Computed values

WO3 (Pm-3m) by DFT (PBEsol) (remark: doubtful: it includes the strain energy of another functional's geometry) => energy per atom referenced to the P21/c structure 21.98 meV atom⁻¹
HfO2 (Pca21) by DFT-LDA (remark: doubtful: it includes the strain energy of another functional's geometry) => energy per atom referenced to the P21/c structure 11.24 meV atom⁻¹
CdI2-type ZrSe2 by LDA (VWN) (remark: doubtful: it includes the strain energy of another functional's geometry) => energy per atom referenced to the P21/c structure -47.40 meV atom⁻¹